| formula | space group | case | method | remark | result |
|---|---|---|---|---|---|
| AlPt₂Ca | P4/mmm | - | WC | - | D(E) averaged from about 0.2 eV below to about 0.2 eV above EF 0.400 states/eV per atom |
| AuAgO₂ | Cmcm | - | MACE-MPA-0 (machine-learned potential) | - | lowest Γ-point phonon frequency excluding acoustic modes (imaginary reported as negative) -27.38 cm⁻¹ |
| Ga₂As₂Se₃Te₃ | P2/m | ε_[010] = -0.5%, uniaxial | MS0 | - | D(E) averaged from about 0.2 eV below to about 0.2 eV above EF 0.357 states/eV per atom |
| Fe₁₇La₂ | R-3m | ε_biax = -2% in the (0001) plane | MACE-MPA-0 (machine-learned potential) | - | strain energy per atom 7.026 meV/atom; average in-plane stress (tensile positive) -3.967 GPa |
| BiRuPb₂O₆ | Fm-3m | in the unit cell of Ba₂RuBiO₆ | HSE06 hybrid DFT | - | mean nearest-neighbour distance 2.189 Å; avg. NN distance at the Pb site (12 neighbors) 2.997 Å |
| Bi4Te4SeS | P2/m | - | HSE06+D3 | - | shortest Bi nearest-neighbour distance 3.010 Å; longest Bi bond length in the first coordination shell 3.070 Å |
| BaFeS2O8 | P-3m1 | -1.5% uniaxial strain along [0001] | r2SCAN+rVV10 | - | largest local magnetic moment (spin contribution) 3.606 μB |
| Zr₅HfC₆ | P6/mmm | - | r2SCAN+D3(BJ) | - | E_form -0.2 eV per atom |
| Zr₃S₃Se₂Te | Cm | ε_biax = -4.5% in the (001) plane | BEEF-vdW | - | D(E) averaged from about 0.2 eV below to about 0.2 eV above EF 0.186 states/eV per atom |
| Ga₂Y₂Sc₃N₇ | R3m | under 3 GPa pressure | GGA-PBEsol | - | calculated min. direct gap 0.943 eV |
| ordered Ga₀.₈Al₀.₂Sb | Cm | - | PET-MAD-S 1.6 (machine-learned potential) | - | lowest Γ-point phonon frequency excluding acoustic modes (imaginary reported as negative) 32.45 cm⁻¹ |
| HgCd₂Mg₂Te₅ | Cm | - | r2SCAN meta-GGA | - | E_form -0.7 eV per atom |
| Al2SeSCl2 | Pm | -2.4% uniaxial strain along [010] | r2SCAN+D3(BJ) | - | cell volume per atom 24 Å^3/atom |
| Au₃Cu₂La₂ | C2/m | - | MACE-MPA-0 (machine-learned potential) | without LO-TO splitting | highest optical phonon frequency at Γ 143 cm⁻¹ |
| CO₂ | P4₂/mnm | under 4 GPa pressure | sX-LDA | - | calculated min. direct gap 8.998 eV |
| ZrAl₂BaO₆ | I-42m | - | MACE-MPA-0 (machine-learned potential) | - | cell volume per atom 11 Å^3/atom |